ceria (CeO2) in Fm-3m, Y on Ce's site by DD-RSH-CAM => closest yttrium–oxygen distance, charge state -1 2.38 angstrom, Y dopant offset from the lattice site at q = -1 0.00 angstrom
tetragonal (P42/nmc) HfO2:Zn with Zn at a cation-site fraction of 9.38% and compensating V_O at an O-site fraction of 4.69%, no applied stress, one SQS realization with cell contents Hf29Zn3O61 by DFT-LDA (remark: not checked against measurements; the tetragonal cell is distorted, and is tetragonal only on average) => short lattice constant of the pseudocubic cell 5.016 angstrom, length of the middle pseudocubic axis 5.030 angstrom, longest edge of the pseudocubic cell 5.047 angstrom
zinc blende SiGe, rhodium replacing silicon (RhSi), ordered-alloy cell, N↑ − N↓ equivalent to 1 μB with defect charge 0 and 0 μB with defect charge -1 by DD-r2SCAN (remark: the same atoms are lower as another defect; such barriers missed their lab check, and real ones can be far lower) => nonradiative electron capture barrier in the Marcus approximation, charge state 0 before capture 0.02 eV, Marcus activation energy for hole capture by the defect in charge state -1 0.55 eV
Mo(OH)* on Mo(110) by RPBE//rev-vdW-DF2 (remark: the same calculation in rev-vdW-DF2 missed its lab check) => E_form (ref. Mo(s), H2O(g), H2(g)) 0.36 eV
the reaction Rh(EtCp)(cod)* + O* → Rh(cod)* + cyclo[C(CH2CH3)(O)CHCHCHCH]* on Rh(111), cod: 1,5-cyclooctadiene by r2SCAN+rVV10//rev-vdW-DF2 (remark: the same calculation in rev-vdW-DF2 missed its lab check; the path may rise further; only an estimate, as no saddle converged; the slab's lower magnetic state isn't used) => barrier height from the separately adsorbed reactants 0.70 eV
C-type scandium oxide, fluorine–hydrogen complex (F_O–H_i), lowest formation energy configuration for each q by DD-r2SCAN (remark: the pair may not be bound; not checked against measurements) => relaxation volume at charge +2, Fermi level at the top of the valence band 4.2 Å3, trace of the relaxation volume tensor for q = +2, EF at the CBM 6.8 Å3, minimum dE_f/dε over defect orientations for biaxial tensile strain in the (001) plane, q = +2, EF at the VBM -76 meV/%, maximum dE_f/dε over defect orientations for biaxial tensile strain in the (001) plane, q = +2, EF at the VBM -27 meV/%, strain derivative of the defect formation energy for uniaxial stress along [110] (tensile strain positive), charge state +2, EF at the VBM, minimum over defect orientations -44 meV/%, max. dE_f/dε over orientations (uniaxial stress ∥ [110], tensile ε > 0, q = +2, EF = E_VBM) -3 meV/%
H2O* on Cu(111) by rev-vdW-DF2 (remark: this method missed its lab check) => surface binding energy of the adsorbate, Eb (negative if bound) -0.31 eV
single Ru_Ir defect on a site 2.2 Å under the stepped (211) surface of Ir by rev-vdW-DF2 => z(Ru) − z(top atoms of clean surface) -2.23 angstrom, off-center displacement of Ru 0.02 angstrom, minimum Ru–Ir interatomic distance 2.60 angstrom, atoms-in-molecules (AIM) charge of ruthenium 0.36 e, largest host-lattice atomic displacement u_max 0.02 angstrom
self-trapped hole center in the peroxide configuration (q = +2) in amorphous In-Ga-Zn oxide (1:3:2 cation ratio), on atoms at most a few Å from an O site at the VB maximum, starting bond distances to Ga/Zn/Zn = 1.82/1.91/2.07 Å by HSE06 (relaxed in HSE06) (remark: a learned potential made the glass; not checked against measurements, and a related check on crystals missed; one site in one model) => correlation energy U -0.50 eV
Si dangling-bond trap with three C back-bonds near the nitridated SiO2/4H-SiC interface on the polar faces, 0.7 Å into the 4H-SiC from interface 1, the Si face, (0001), of 4H-SiC against nitrided SiO2, total charge 0, reaction: Si-H + H2O → Si-OH + H2 by HSE (remark: one path at one site in one model; not checked against measurements) => ΔE‡ (forward) 1.30 eV, energy of the transition state relative to the final state 2.52 eV, ΔE_rxn -1.22 eV
rammelsbergite (nickel diarsenide), at the r2SCAN equilibrium geometry, lattice constants ordered c < a < b by PBEsol + Boltzmann transport with a constant relaxation time (remark: the same calculation in r2SCAN missed its lab check on Hall coefficients for a constant mean free path; the mean Hall coefficient's sign depends on the scattering that is assumed) => low-field Hall coefficient R0 for H ∥ a at T = 295 K 2.45 ×10⁻¹⁰ m³/C, ordinary low-field Hall coefficient RH for B ∥ b at 295 K (negative for electrons) 1.43 ×10⁻¹⁰ m³/C, normal Hall coefficient at 295 K in a weak magnetic field parallel to c (negative for n-type conduction) -1.42 ×10⁻¹⁰ m³/C, directionally averaged low-field Hall coefficient R0 at T = 295 K 0.819 ×10⁻¹⁰ m³/C
defect complex of an oxygen vacancy and an added fluorine atom near the a-HfO2/a-InGaZn4O7 heterointerface, 0.6 Å into the a-InGaZn4O7 from interface 1 by HISS (remark: one site in one model; a nearby site is lower; a lower state of another sort isn't counted; includes a wider rearrangement of the stack; a lower structure may be missing; not checked against measurements) => ΔE_pass relative to F2 molecules, EF at mid-gap of a-InGaZn4O7 (negative = exothermic) -3.23 eV, ΔE_pass for HF → passivated defect + 1/2 H2, EF at midgap of a-InGaZn4O7 (negative = exothermic) -0.19 eV